- Rb2LiIrBr6 (P-3m1), at the lattice parameters of Cs2LiIrBr6: r2SCAN lowest ω_opt(Γ) (< 0 if imaginary) 15.70 cm^-1, mean electronic dielectric constant ε_∞ 3.149, directionally averaged long-wavelength refractive index 1.774, Δn (n_e − n_o) 0.001
- PbCdSn2Se4 (P2/m): PBEsol lowest ω_opt(Γ) (< 0 if imaginary) 34.14 cm^-1
- CdGa4Bi4Se (R3m): r2SCAN lowest ω_opt(Γ) (< 0 if imaginary) 22.66 cm^-1
- Co3GeAl2 (P4/mmm): HSEsol lowest ω_opt(Γ) (< 0 if imaginary) 123.6 cm^-1
- ZrSi3C4 (R3m): GFN1-xTB (tight binding) lowest ω_opt(Γ) (< 0 if imaginary) 68.27 cm^-1
- CsCaP (P4/nmm), ε_biax = -0.5% in the (001) plane: r2SCAN lowest ω_opt(Γ) (< 0 if imaginary) 50.46 cm^-1, mean electronic dielectric constant ε_∞ 5.242, directionally averaged long-wavelength refractive index 2.290, Δn (n_e − n_o) -0.043
- ScZrSi2As2 (P4mm): PBEsol lowest ω_opt(Γ) (< 0 if imaginary) 83.24 cm^-1
- BaFeZnF6 (P312): MACE-MPA-0 (machine-learned potential) lowest ω_opt(Γ) (< 0 if imaginary) 59.68 cm^-1
- WHfMo2S8 (P-6m2), at the lattice parameters of WTiMo2S8: r2SCAN+D3(BJ) lowest ω_opt(Γ) (< 0 if imaginary) 17.41 cm^-1
- YCoAl2 (Cmcm), uniaxial strain ∥ [100]: +1%: PBEsol lowest ω_opt(Γ) (< 0 if imaginary) 119.3 cm^-1
- CsCl-type CoSi (Pm-3m), uniaxial strain ∥ [001]: +0.5%: HSE06 lowest ω_opt(Γ) (< 0 if imaginary) 275.4 cm^-1
- Pb4CGe3 (P-4m2): HSE12 lowest ω_opt(Γ) (< 0 if imaginary) 31.07 cm^-1
- SnPbMg2SeTe3 (Pm): SevenNet-l3i5 (machine-learned potential) lowest ω_opt(Γ) (< 0 if imaginary) 27.63 cm^-1
- ordered Rb0.5Cs0.25K0.25AgSe (C2/m): r2SCAN lowest ω_opt(Γ) (< 0 if imaginary) 38.37 cm^-1
- Cd4Hg2Se2TeS3 (C2), 4 GPa: Stillinger-Weber (force field) lowest ω_opt(Γ) (< 0 if imaginary) 69.11 cm^-1
- Pt8Cu (I4/mmm): GFN1-xTB (tight binding) lowest ω_opt(Γ) (< 0 if imaginary) 68.17 cm^-1
- PtAu5 (C2/m), 8 GPa: EAM (force field) lowest ω_opt(Γ) (< 0 if imaginary) 55.53 cm^-1
- SrZrSi2O7 (Cmcm): r2SCAN+D3(BJ) lowest ω_opt(Γ) (< 0 if imaginary) 73.50 cm^-1, mean electronic dielectric constant ε_∞ 3.042, directionally averaged long-wavelength refractive index 1.744
- SrOBr (C2/m), 6 GPa: rVV10 lowest ω_opt(Γ) (< 0 if imaginary) 89.24 cm^-1
- LiSi2P3 (Imm2): rev-vdW-DF2 lowest ω_opt(Γ) (< 0 if imaginary) 94.60 cm^-1
- TiSnPtS6 (P3m1): PET-MAD-S 1.6+D3(BJ) (machine-learned potential) lowest ω_opt(Γ) (< 0 if imaginary) 28.31 cm^-1
- InAl7N5AsP2 (Pm), uniaxial strain ∥ [010]: -2%: PBEsol lowest ω_opt(Γ) (< 0 if imaginary) 66.23 cm^-1
- MgInAlTe4 (I-4), uniaxial strain ∥ [100]: -1%: r2SCAN lowest ω_opt(Γ) (< 0 if imaginary) 55.76 cm^-1, mean electronic dielectric constant ε_∞ 6.954, directionally averaged long-wavelength refractive index 2.637
- Cu2HgPbS4 (I-42m), +2% biaxial strain in the (001) plane: PBEsol lowest ω_opt(Γ) (< 0 if imaginary) 47.15 cm^-1